{"formula": "C15 NbCr₂", "sg": "Fd-3m, cubic", "case": "Ge atom occupying a Cr lattice site, 1 in 16", "xc": "MS1", "density of states within about 0.4 eV of the Fermi level [states/eV per atom]": 0.885}
{"formula": "Cu2C3S3", "sg": "P-1", "case": "Be substituting for S (site 1 of 3), 1 in 12", "xc": "r2SCAN meta-GGA", "substitution energy [eV]": 2.01}
{"formula": "zircon GdVO₄(100) surface", "case": "10.8 Å film", "xc": "DFT (PBEsol)", "ionization potential [eV]": 7.24}
{"formula": "Sc₅C", "sg": "R-3m, rhombohedral", "case": "O atom occupying a C lattice site, 1 in 4", "xc": "r2SCAN meta-GGA", "substitution energy [eV]": -4.99}
{"formula": "AlGa₄Sb₃Se₃", "sg": "Pmm2, orthorhombic", "xc": "HSE06 hybrid DFT", "calculated band gap [eV]": 1.08}
{"formula": "YAg₈", "sg": "I4/mmm, tetragonal", "xc": "rev-vdW-DF2", "density of states within about 0.2 eV of the Fermi level [states/eV per atom]": 0.430}
{"formula": "AlB2-type TiB₂", "sg": "P6/mmm, hexagonal", "case": "Ca atom occupying a Ti lattice site, 1 in 8", "xc": "r2SCAN meta-GGA", "density of states within about 0.4 eV of the Fermi level [states/eV per atom]": 0.170}
{"formula": "MgNb₂S₄(001) surface", "sg": "Pnnm, orthorhombic", "case": "6.7 Å film", "xc": "HISS", "calculated band gap [eV]": 0.58}